Hf2Re3Co in R-3m
functional: r²SCAN
site magnetic moment (max.): 1.59 μ_B
net magnetization: 0.24 T
absolute DOS spin polarization at E_F: 11 %
energy by which FM order is favored over the best competing order: 5.5 meV per magnetic atom

Rb2GaBiH2 in Imm2
functional: r²SCAN+rVV10
theoretical density: 4.83 g/cm³
decomposition energy (negative if stable): -20 meV/atom
cohesive energy: 2.38 eV per atom

LiTiNi2 in Fm-3m
functional: r²SCAN
enthalpy of formation: -0.17 eV per atom

CuGaGe2P4 in P-42c
functional: r²SCAN
enthalpy of formation: -0.24 eV per atom

KBrO3 in R3m
functional: HSE
electronic dielectric constant: 2.48
lowest zone-center optical phonon frequency: 78 cm⁻¹
highest zone-centre phonon wavenumber with the longitudinal-optical (LO) correction: 882 cm⁻¹

PdTe5 in P4/mmm, wavelength: 532, thickness: 10
functional: PBEsol, from the optical spectrum
intraband plasma frequency: 7.99 eV

BaCl3 in P2_1/m
functional: time-dependent LDA
main EELS peak energy (TDDFT): 23.2 eV

HfGe in Fm-3m
functional: r²SCAN
decomposition energy (negative if stable): 5 meV/atom
total DOS at the Fermi energy: 0.21 per eV per atom

Th2SbTe in Fm-3m
functional: r²SCAN+rVV10, from the optical spectrum
intraband plasma frequency: 4.20 eV

SrHfAs2 in R-3m
functional: HSE
enthalpy of formation: -1.26 eV per atom

Na2ZnNi3O8 in C2/m
functional: r²SCAN+U
theoretical density: 4.46 g/cm³
decomposition energy (negative if stable): 62 meV/atom

RbNaNb2O6 in R3m
functional: DD-r²SCANH with spin-orbit coupling
bandgap difference (lowest direct − fundamental, DD-r2SCANH): 0.00 eV

V2O5 in C2
functional: derived from perturbation theory for the dielectric response (r²SCAN)
maximum principal value of the vanadium Born effective charge tensor: 9.76 e
largest principal refractive index: 2.69

BaPbSn2O6 in R3
functional: HSE
enthalpy of formation: -1.80 eV per atom

SrZr4(AsO4)6 in R-3
functional: r²SCAN
static ε_r: 11.5

TiFeSb in F-43m
functional: GGA-PBE
theoretical density: 7.06 g/cm³
decomposition energy (negative if stable): -16 meV/atom
cohesive energy: 4.66 eV per atom
total DOS at the Fermi energy: 0.83 per eV per atom

Ba2(IO3)(OH)3 in P31m
functional: r²SCAN+rVV10
enthalpy of formation: -1.69 eV per atom

Ag2PbHgCl6 in R3
functional: r²SCAN+rVV10
enthalpy of formation: -0.92 eV per atom

MgAl2F8 in C222
functional: r²SCAN+rVV10
net spin moment: 0.00 μB per atom

TlNdTe2 in R-3m
functional: r²SCAN
electronic dielectric constant: 9.05

Pb2(BO3)F in Cm
functional: r²SCAN
electronic dielectric constant: 3.66
lowest zone-center optical phonon frequency: 53 cm⁻¹
highest zone-centre phonon wavenumber with the longitudinal-optical (LO) correction: 1342 cm⁻¹
average frequency ω_avg of the polar lattice vibrations: 64 cm⁻¹

CdIBr in Pmmn
functional: r²SCAN+rVV10
theoretical density: 5.23 g/cm³
decomposition energy (negative if stable): 54 meV/atom
cohesive energy: 2.25 eV per atom

NbBeZnB2 in I-4m2
functional: r²SCAN
V/N: 9.8 Å³/atom

CaGaSnH in P3m1
functional: HSE
calculated E_g: 0.71 eV

RhPtAlSi in P21
functional: r²SCAN
enthalpy of formation: -0.92 eV per atom

BaSnSb2Te5 in P3m1
functional: HSE06+D3
V/N: 32.5 Å³/atom

AcC6 in P6/mmm
functional: GGA-PBEsol
net spin moment: 0.00 μB per atom

Na3Hg6Sn4F23 in Cm
functional: r²SCAN
net spin moment: 0.00 μB per atom

Y3Se2I2 in R-3m
functional: r²SCAN+rVV10, for the best-conducting or the mean polarisation
lowest plasmon energy for the electric field along the most conductive direction or averaged over directions: 2.49 eV

BiMoSbO6 in Pca21
functional: r²SCAN
V/N: 14.0 Å³/atom

Ba3Au in R-3m
functional: anisotropic Eliashberg theory in PBEsol
critical temperature within the anisotropic Migdal–Eliashberg formalism: 0.0 K

LiTe in Cmcm
functional: r²SCAN+rVV10
net spin moment: 0.00 μB per atom